According to r2SCAN+rVV10, cubic HfRaS$_3$ in #221 has an avg. Bader charge (Ra) of 1.59 e, an avg. Bader charge (Hf) of 2.26 e and an avg. Bader charge (S) of -1.28 e.

According to r2SCAN meta-GGA, triclinic AuSrF$_6$ in #2 has an avg. Bader charge (Sr) of 1.78 e, an avg. Bader charge (Au) of 1.88 e and an avg. Bader charge (F) of -0.61 e.

At the r2SCAN+U level, monoclinic VMnTlF$_6$ in #5 shows an avg. Bader charge (Tl) of 0.93 e, an avg. Bader charge (Mn) of 1.65 e, an avg. Bader charge (V) of 2.11 e and an avg. Bader charge (F) of -0.78 e.

At the r2SCAN meta-GGA level, GeO2 in C2 shows an avg. Bader charge (Ge) of 2.53 e and an avg. Bader charge (O) of -1.26 e.

According to r2SCAN meta-GGA, tetragonal WTl$_4$O$_5$ in #87 has an avg. Bader charge (Tl) of 0.71 e, an avg. Bader charge (W) of 3.11 e and an avg. Bader charge (O) of -1.19 e.

According to r2SCAN+U, rhombohedral PuAc$_3$Rb$_3$O$_8$ in #166 has an avg. Bader charge (Rb) of 0.82 e, an avg. Bader charge (Ac) of 2.19 e, an avg. Bader charge (Pu) of 2.36 e and an avg. Bader charge (O) of -1.43 e.

At the r2SCAN meta-GGA level, hexagonal Cr$_5$La$_{12}$C$_{15}$ in #189 shows an avg. Bader charge (La) of 1.57 e, an avg. Bader charge (Cr) of 0.65 e and an avg. Bader charge (C) of -1.47 e.

At the r2SCAN+rVV10 level, hexagonal Fe$_3$Ba$_3$Se$_7$ in #186 shows an avg. Bader charge (Ba) of 1.47 e, an avg. Bader charge (Fe) of 0.92 e and an avg. Bader charge (Se) of -1.02 e.

According to r2SCAN meta-GGA, tetragonal Zn$_4$Cu$_3$Pd in #139 has an avg. Bader charge (Pd) of -0.60 e, an avg. Bader charge (Cu) of -0.12 e and an avg. Bader charge (Zn) of 0.24 e.

At the r2SCAN meta-GGA level, tetragonal Ga$_2$Zr$_2$Y in #127 shows an avg. Bader charge (Y) of 1.31 e, an avg. Bader charge (Zr) of 0.95 e and an avg. Bader charge (Ga) of -1.61 e.

According to r2SCAN meta-GGA, orthorhombic Ru$_5$WV$_2$ in #55 has an avg. Bader charge (V) of 1.20 e, an avg. Bader charge (W) of 0.83 e and an avg. Bader charge (Ru) of -0.65 e.

According to r2SCAN meta-GGA, TiNiAl5 in P4/mmm has an avg. Bader charge (Ti) of 0.96 e, an avg. Bader charge (Ni) of -3.70 e and an avg. Bader charge (Al) of 0.55 e.

According to r2SCAN meta-GGA, Sc6TeO12 in R-3 has an avg. Bader charge (Sc) of 2.12 e, an avg. Bader charge (Te) of 3.47 e and an avg. Bader charge (O) of -1.35 e.

According to r2SCAN meta-GGA, orthorhombic Ti$_2$BaO$_5$ in #62 has an avg. Bader charge (Ba) of 1.64 e, an avg. Bader charge (Ti) of 2.28 e and an avg. Bader charge (O) of -1.24 e.

At the r2SCAN+rVV10 level, NaAg2OsBr8 in P2/m shows an avg. Bader charge (Na) of 0.87 e, an avg. Bader charge (Ag) of 0.56 e, an avg. Bader charge (Os) of 1.16 e and an avg. Bader charge (Br) of -0.39 e.

According to r2SCAN+U+rVV10, V6O5F19 in P1 has an avg. Bader charge (V) of 2.47 e, an avg. Bader charge (O) of -0.75 e and an avg. Bader charge (F) of -0.58 e.

At the r2SCAN+rVV10 level, Y2AlSb in Amm2 shows an avg. Bader charge (Y) of 1.46 e, an avg. Bader charge (Al) of -0.86 e and an avg. Bader charge (Sb) of -2.07 e.

At the r2SCAN meta-GGA level, Fe4Rh5Au in P4/mmm shows an avg. Bader charge (Fe) of 0.70 e, an avg. Bader charge (Rh) of -0.51 e and an avg. Bader charge (Au) of -0.26 e.

According to r2SCAN meta-GGA, rhombohedral Co$_6$Nb$_2$Ta$_5$ in #166 has an avg. Bader charge (Ta) of 0.66 e, an avg. Bader charge (Nb) of 0.67 e and an avg. Bader charge (Co) of -0.78 e.

At the r2SCAN+U level, rhombohedral NiCsP$_3$O$_9$ in #146 shows an avg. Bader charge (Cs) of 0.93 e, an avg. Bader charge (Ni) of 1.48 e, an avg. Bader charge (P) of 3.86 e and an avg. Bader charge (O) of -1.56 e.

According to r2SCAN+rVV10, monoclinic HgKSbS$_3$ in #15 has an avg. Bader charge (K) of 0.82 e, an avg. Bader charge (Hg) of 0.61 e, an avg. Bader charge (Sb) of 1.16 e and an avg. Bader charge (S) of -0.86 e.

At the r2SCAN+U level, monoclinic UCa$_2$Rb$_3$O$_6$ in #12 shows an avg. Bader charge (Rb) of 0.81 e, an avg. Bader charge (Ca) of 1.56 e, an avg. Bader charge (U) of 2.71 e and an avg. Bader charge (O) of -1.38 e.

According to r2SCAN meta-GGA, triclinic Ca$_3$SiO$_4$Br$_2$ in #2 has an avg. Bader charge (Ca) of 1.61 e, an avg. Bader charge (Si) of 3.29 e, an avg. Bader charge (O) of -1.63 e and an avg. Bader charge (Br) of -0.81 e.

At the r2SCAN+U level, monoclinic FeNaKO$_3$ in #15 shows an avg. Bader charge (K) of 0.83 e, an avg. Bader charge (Na) of 0.87 e, an avg. Bader charge (Fe) of 1.85 e and an avg. Bader charge (O) of -1.18 e.

At the r2SCAN meta-GGA level, Eu2PtSi3 in P6/mmm shows an avg. Bader charge (Eu) of 1.40 e, an avg. Bader charge (Pt) of -1.70 e and an avg. Bader charge (Si) of -0.37 e.

According to r2SCAN meta-GGA, monoclinic Sn$_3$In$_2$Sr in #15 has an avg. Bader charge (Sr) of 1.32 e, an avg. Bader charge (In) of -0.12 e and an avg. Bader charge (Sn) of -0.36 e.

At the r2SCAN meta-GGA level, orthorhombic Ag$_5$Y$_6$Ge in #65 shows an avg. Bader charge (Y) of 1.60 e, an avg. Bader charge (Ag) of -1.53 e and an avg. Bader charge (Ge) of -1.93 e.

At the r2SCAN meta-GGA level, monoclinic GaCr$_2$V$_6$ in #12 shows an avg. Bader charge (V) of 0.28 e, an avg. Bader charge (Cr) of -0.36 e and an avg. Bader charge (Ga) of -0.96 e.

According to r2SCAN+U, hexagonal W$_3$InO$_9$ in #183 has an avg. Bader charge (In) of 0.92 e, an avg. Bader charge (W) of 3.18 e and an avg. Bader charge (O) of -1.16 e.

At the r2SCAN meta-GGA level, trigonal Ac$_2$SeSF$_2$ in #164 shows an avg. Bader charge (Ac) of 2.24 e, an avg. Bader charge (Se) of -1.35 e, an avg. Bader charge (S) of -1.40 e and an avg. Bader charge (F) of -0.86 e.

According to r2SCAN meta-GGA, orthorhombic Rh$_6$VTi$_5$ in #71 has an avg. Bader charge (Ti) of 1.46 e, an avg. Bader charge (V) of 0.87 e and an avg. Bader charge (Rh) of -1.36 e.

At the r2SCAN meta-GGA level, tetragonal BiZnAg$_2$ in #123 shows an avg. Bader charge (Ag) of -0.19 e, an avg. Bader charge (Zn) of 0.31 e and an avg. Bader charge (Bi) of 0.07 e.